First-principles data

HISS gives trigonal PdAu2InBi (space group P3m1) a volume of 24.5 Å3/atom.

r2SCAN predicts that Mg8SSe7 (space group P3m1) (-1.5% biaxial strain in the (0001) plane) has a hole conductivity effective mass (directional harmonic mean) of 0.814 m_e, a total energy per atom referenced to zero strain of 3.300 meV per atom and a mean in-plane stress σ∥ (positive = tensile) of -1.367 GPa.

mBJ gives orthorhombic MgZnGa4O8 (space group Amm2) a calculated energy band gap of 4.10 eV. As measured, Zn0.5Mg0.5Ga2O4 (alloy, spinel, Fd-3m) has an optical gap of 4.75 eV (single crystal, optical absorption).

r2SCAN predicts that orthorhombic RhIn2 (space group Fmmm) has a mean density of states in a window of roughly ±0.4 eV centred on EF of 0.481 states/eV per atom, a Hill shear modulus of 42.26 GPa, a VRH-averaged elastic modulus E of 111.9 GPa, a structural energy difference relative to the Fm-3m form of -3.52 meV per atom, a polycrystalline Poisson's ratio ν (Hill average) of 0.324 and a longitudinal wave velocity of the polycrystalline aggregate of 4.311 km s⁻¹.

rev-vdW-DF2 predicts that triclinic Ga2SnSi3O11 (space group P1) (remark: doubtful) has a hole conductivity effective mass (directional harmonic mean) of 6.359 m_e.

r2SCAN predicts that orthorhombic Ba2ZnSn (space group Imm2) has an average Fermi velocity of 2.927 10⁵ m/s.

EAM (force field) predicts that Ta2W3Co4 (space group P-3m1) has a volume of 14.4 Å3/atom.

r2SCAN predicts that tetragonal BeCu2GeO4 (space group I-4) has a mean density of states in a window of roughly ±0.2 eV centred on EF of 0.503 states/eV per atom.

r2SCAN predicts that rhombohedral TaNb3Fe8 (space group R3m) (FM state) has a lattice parameter a of 4.868 Å, a c-axis lattice parameter of 23.85 Å, a crystallographic density Dx of 9.225 g/cc and a mean NN distance of 2.569 Å.

OFR2 gives trigonal Ti2Ni3Si4 (space group P-3m1) a mean density of states in a window of roughly ±0.2 eV centred on EF of 0.412 states/eV per atom.

PET-MAD-S 1.6 (machine-learned potential) predicts that orthorhombic In5As3S3 (space group Pmm2) (remark: without LO-TO splitting) has a top zone-centre optical mode of 364 cm⁻¹.

MACE-MPA-0 (machine-learned potential) predicts that tetragonal carbon dioxide (space group P42/mnm) (initial structure: P41212) (remark: doubtful: it includes the strain energy of another functional's geometry) has a structural energy difference relative to the R-3c form of 6.80 meV per atom.

HSE06 gives tetragonal TaCo2Al5 (space group I4/mmm) an elastic modulus C33 of 283.0 GPa, an elastic modulus C44 of 121.0 GPa, a polycrystalline Poisson's ratio ν (Hill average) of 0.201, a longitudinal wave velocity of the polycrystalline aggregate of 6.947 km s⁻¹, an isotropic aggregate VS of 4.251 km s⁻¹ and a Debye temperature from elastic constants of 587.9 K.

WC predicts that tetragonal ZnIn2GeO6 (space group P4/mmm) has a mean density of states in a window of roughly ±0.2 eV centred on EF of 0.183 states/eV per atom.

HSE06+D3(BJ) gives orthorhombic C7F9N (space group Fdd2) a calculated energy band gap of 5.79 eV.

PBEsol+D3(BJ) predicts that monoclinic gold(III) chloride (space group P21/c) (at 2 GPa) has a calculated direct band gap of 1.102 eV.